Calculated properties

cubic GeMnRhTi [F-43m, No. 216]
functional: HSEsol
remark: without LO-TO splitting
highest-frequency Γ mode without LO–TO splitting: 291 cm^-1

BaCa2SeO6 [R-3], +2% biaxial strain in the (0001) plane, other dimensions held
functional: PBE0
remark: without LO-TO splitting
highest-frequency Γ mode without LO–TO splitting: 684 cm^-1